According to DFT (PBEsol), the tetragonal Ga3CuLa(100) surface (I4mm, No. 107) (4.2 Å film) (remark: doubtful) has a DOS within ~0.2 eV of E_F of 0.470 states/eV per atom.
According to DFT (PBEsol), the orthorhombic Sc4CP2(010) surface (Pbam, No. 55) (15.5 Å film) has a DOS within ~0.2 eV of E_F of 0.840 states/eV per atom.
At the r2SCAN meta-GGA level, sulfur on the oxygen site (S_O) (site 3 of 3) in monoclinic Pb2RuLiO6 (P2_1/c, No. 14) (1 in 24) shows a substitution energy E_sub of 2.18 eV.
At the r2SCAN meta-GGA level, a film, in (001) orientation, of InAg5Au6 (about 12 Å thick ({110} on the underlying tetragonal axes), with Cu for the outermost Au) shows a calculated band gap of 0.00 eV.
At the r2SCAN+SOC level, monoclinic Pd8PtAs2 (C2/m, No. 12) shows a DOS within ~0.4 eV of E_F of 0.627 states/eV per atom.
According to HSE06 hybrid DFT, VB3 (C2/m) has a DOS within ~0.4 eV of E_F of 0.129 states/eV per atom.
According to MGGAC, monoclinic AlGa2AsTe3 (Cm, No. 8) (remark: doubtful) has a hole effective mass m_h* harmonically averaged over directions of 0.474 m_0.
According to DFT-LDA, a neutral germanium-on-niobium antisite (Ge_Nb) in trigonal NbZrCGe (P-3m1, No. 164) (32-atom cell) has a DOS within ~0.4 eV of E_F of 0.403 states/eV per atom.
At the SCAN level, a free-standing 2D crystal of orthorhombic GaAuTe2 (Ibam, No. 72) (2 layers) shows a CBM depth below vacuum of 4.54 eV.
According to DFT (PBEsol), tetragonal Fe4Mn3 (I4mm, No. 107) (remark: doubtful; without LO-TO splitting) has a top zone-centre optical mode of 299 cm-1.
According to MVS, the orthorhombic ZnSr2PAs(110) surface (Cmc2_1, No. 36) (16.3 Å film) has an ionization potential (IP) of 2.87 eV.
According to DFT (PBEsol), the tetragonal ScLa4Mg3(110) surface (P4/mmm, No. 123) (13.7 Å film) has a surface formation energy of 0.92 J/m².
According to HSE06 hybrid DFT, nitrogen on the germanium site (N_Ge) in monoclinic Ba4GeTeI2 (P2/m, No. 10) (1 in 4) (remark: doubtful: it includes the strain energy of another functional's geometry) has a substitution energy E_sub of 1.03 eV.
According to DFT (PBEsol), tetragonal SnMg2SiN4 (I-42m, No. 121) has a Voigt–Reuss–Hill shear modulus of 78.50 GPa, a modulus of elasticity (Hill average) of 201.9 GPa, an elastic tensor component C11 of 212.4 GPa and an elastic tensor component C12 of 148.8 GPa.
At the HSEsol level, the (100) surface of Na2AgCl3 (Immm) (7.9 Å film) shows a calculated band gap of 3.68 eV.
At the r2SCAN meta-GGA level, Y5N (R-3m) shows a cell length a of 3.537 angstrom, a lattice constant c of 44.76 angstrom, a density ρ of 4.709 g cm⁻³, an average nearest-neighbor distance ⟨d_NN⟩ of 2.988 angstrom and a minimum atomic pair distance r_min of 2.438 angstrom.
At the HSE06 hybrid DFT level, the cubic AlAuScLi(110) surface (F-43m, No. 216) (4.5 Å film) shows an ionization potential (IP) of 3.15 eV.
At the HISS level, the tetragonal Ag5HfMg4(110) surface (P4/mmm, No. 123) (9.0 Å film) shows a calculated band gap of 0.00 eV.
At the r2SCAN meta-GGA level, the (110) surface of Mg4Ag5Zn (P4/mmm) (9.2 Å film) shows a WF of 4.14 eV.
At the r2SCAN meta-GGA level, a neutral native niobium interstitial (Nb_i) in tetragonal NbNiGe2 (P4/nmm, No. 129) (32-atom cell, from the pure elements) (remark: doubtful) shows a defect formation energy of 4.51 eV.
According to HSE06 hybrid DFT, a neutral Mo vacancy in HfMoN (P3m1) (27-atom cell, from the pure elements) (remark: doubtful: it includes the strain energy of another functional's geometry) has a defect formation energy of 2.07 eV.
According to r2SCAN meta-GGA, copper on the cobalt site (Cu_Co) (next to 6 Co, 2 Ge and 3 Si) in trigonal Co7Ge3Si (P3m1, No. 156) (1 in 21) (remark: doubtful) has a total magnetization of the cell of 17.86 μ_B.
At the r2SCAN meta-GGA level, CaLa2RhS5O (P1) shows a formation energy from the elements of -1.96 eV per atom.
According to PET-OMat-S (machine-learned potential), tetragonal AuLaN (P4/nmm, No. 129) (remark: without LO-TO splitting) has a top zone-centre optical mode of 404 cm-1.
According to r2SCAN meta-GGA, Pt substituting for Li in Cs2LiPO4 (Cmc21) (1 in 4) has a total magnetization of the cell of 1 μ_B and a largest single-site spin moment (m_max) of 0.567 μ_B.
According to DFT-LDA, orthorhombic Al4CuRuW2 (Pmm2, No. 25) has a DOS within ~0.4 eV of E_F of 0.541 states/eV per atom.
According to r2SCAN meta-GGA, the trigonal CoRh(10-10) surface (P-3m1, No. 164) (6.8 Å film) (remark: doubtful: this method may have relaxed the cell to another structure than the given one) has a DOS within ~0.2 eV of E_F of 1.215 states/eV per atom, a spin polarization P close to the Fermi level of -32.33 % and a largest single-site spin moment (m_max) of 2.130 μ_B.
At the r2SCAN meta-GGA level, sulfur on the oxygen site (S_O) in cubic SrBa2SeO6 (Fm-3m, No. 225) (1 in 24) shows a mean separation between the doped site and its nearest neighbour (NN) of 2.192 angstrom and a ΔV_atom/V_atom of 3.715 %.
At the PBEsol+SOC level, zinc on the tantalum site (Zn_Ta) in perovskite potassium tantalate (1 in 8) shows a total magnetization of the cell of 2.996 μ_B, a largest single-site spin moment (m_max) of 0.249 μ_B and a largest orbital moment magnitude on any atom of 0.011 μ_B.
According to DFT (PBEsol), the orthorhombic AlZn2Au2(010) surface (Cmc2_1, No. 36) (13.7 Å film) has a calculated band gap of 0.00 eV.
According to WC, cubic LuBa2SbO6 (Fm-3m, No. 225) has a calculated max. energy gap near E_F of 3.054 eV and a calculated E_gap (HOMO-LUMO) of 3.054 eV.
At the HSEsol level, the trigonal Pb6Se5Te(10-10) surface (P-3m1, No. 164) (11.3 Å film) shows an ionization potential (IP) of 5.22 eV.